Task: estimate the r2SCAN+rVV10 result for a sheet of AlB2N3 (space group P63/mcm) (2 layers).
Answer: mean distance to the nearest neighbour 1.513 Å, height between the outermost atoms 3.549 Å and mean spacing of the layers 3.518 Å

Task: estimate the r2SCAN+D3(BJ) result for an ultrathin sheet of VSn2PtS8 (space group Cm) (1 layer thick).
Answer: mean distance to the nearest neighbour 2.426 Å, height between the outermost atoms 2.999 Å, lattice constant a 3.551 Å and lattice constant b 12.06 Å

Task: estimate the DFT-r2SCAN result for the (100) surface of Nb6VPt (space group I4/mmm) (6.8 Å film).
Answer: mean distance to the nearest neighbour 2.720 Å, distance between the film's outermost nuclei 4.599 Å and shortest distance between two atoms 2.662 Å

Task: estimate the DFT-r2SCAN result for the TiV5W6 (001) surface (space group Immm) (film 19.5 angstroms in thickness).
Answer: mean distance to the nearest neighbour 2.632 Å, distance between the film's outermost nuclei 17.42 Å and shortest distance between two atoms 2.587 Å

Q: What does DFT-r2SCAN give for the Ti2Nb2CN3 (010) surface (space group C2/m) (film 6.1 angstroms in thickness)?
A: The mean distance to the nearest neighbour is 2.012 Å, the distance between the film's outermost nuclei is 4.779 Å and the shortest distance between two atoms is 1.914 Å.

Q: What does DFT-r2SCAN give for the (100) surface of Pt4NiGa (space group Cmmm) (7.8 Å film)?
A: The mean distance to the nearest neighbour is 2.585 Å, the distance between the film's outermost nuclei is 6.103 Å and the shortest distance between two atoms is 2.566 Å.

Task: estimate the DFT-HSE06 result for the Rb2Cd2SSe2 (110) surface (space group C2/m) (film 12.2 angstroms in thickness).
Answer: mean distance to the nearest neighbour 2.740 Å, distance between the film's outermost nuclei 11.59 Å and shortest distance between two atoms 2.418 Å

Q: What does r2SCAN+D3(BJ) give for an ultrathin sheet of GeAs2 (germanium diarsenide) (space group Pbam) (1 layer thick)?
A: The mean distance to the nearest neighbour is 2.444 Å, the height between the outermost atoms is 6.003 Å, the lattice constant a is 3.709 Å and the lattice constant b is 10.49 Å.

Task: estimate the DFT-r2SCAN result for the (010) surface of MgAuAg3 (space group Cmcm) (10.4 Å film).
Answer: mean distance to the nearest neighbour 2.865 Å, distance between the film's outermost nuclei 8.321 Å and shortest distance between two atoms 2.864 Å

Q: What does DFT-r2SCAN give for the Sr2P (11-20) surface (space group R-3m) (film 4.5 angstroms in thickness)?
A: The mean distance to the nearest neighbour is 2.862 Å, the distance between the film's outermost nuclei is 1.770 Å and the shortest distance between two atoms is 2.862 Å.

Q: What does DFT-r2SCAN give for the LaScC (010) surface (space group Pmmn) (film 9.2 angstroms in thickness)?
A: The mean distance to the nearest neighbour is 2.337 Å, the distance between the film's outermost nuclei is 7.079 Å and the shortest distance between two atoms is 2.188 Å.

Q: What does DFT-r2SCAN give for the (100) surface of TaNb6 (space group I4/mmm) (8.2 Å film)?
A: The mean distance to the nearest neighbour is 2.754 Å, the distance between the film's outermost nuclei is 6.232 Å and the shortest distance between two atoms is 2.718 Å.

Task: estimate the DFT-r2SCAN result for the UMoC2 (100) surface (space group Pnma) (film 11.2 angstroms in thickness).
Answer: mean distance to the nearest neighbour 2.141 Å, distance between the film's outermost nuclei 10.04 Å and shortest distance between two atoms 1.951 Å

Task: estimate the DFT-PBEsol result for the HfZr2Ti2N5 (110) surface (space group I4mm) (film 6.6 angstroms in thickness).
Answer: mean distance to the nearest neighbour 2.127 Å, distance between the film's outermost nuclei 4.666 Å and shortest distance between two atoms 1.988 Å

Task: estimate the DFT-r2SCAN result for the (11-20) surface of Pt2NiAg (space group R-3m) (8.2 Å film).
Answer: mean distance to the nearest neighbour 2.598 Å, distance between the film's outermost nuclei 7.226 Å and shortest distance between two atoms 2.511 Å

Task: estimate the DFT-PBEsol result for the PtSeTe (010) surface (space group P21/m) (film 5.9 angstroms in thickness).
Answer: mean distance to the nearest neighbour 2.503 Å, distance between the film's outermost nuclei 3.882 Å and shortest distance between two atoms 2.418 Å